Computed values

## InRb2CsBr3Cl [Pm]
r²SCAN+rVV10 results
energy of mixing from CsRb2InBr4 and CsRb2InCl4 in the P2/m structure: 5.054 meV/atom